First-principles data

When one impact of a neutral 5 eV F atom on adsorbate-free buckled-dimer Si(100)-p(2×2) surface (incident along the normal, on a line that passes 1.79 Å from Si at the top and 0.84 Å from Si 1.4 Å below the top, slab at 0 K) is calculated with PBEsol on r2SCAN geometries (remark: not checked against measurements; one trajectory, not a mean), the lasting energy change (of the relaxed slab holding the F and whatever left it, at rest, over the untouched slab and the free projectile) is -1.73 eV.
When one impact of a neutral 50 eV Ar atom on MoS2 in the monolayer limit (incident along the normal, aimed at a point 0.1 Å from the highest atom, which is S, on a line that passes 0.10 Å from S at the top and 1.73 Å from Mo 1.6 Å below the top, slab at 0 K) is calculated with r2SCAN+rVV10 on r2SCAN geometries (remark: not checked against measurements; one trajectory, not a mean), the energy of the relaxed post-impact slab and all outgoing species at rest, relative to the initial slab plus the isolated projectile is 6.04 eV.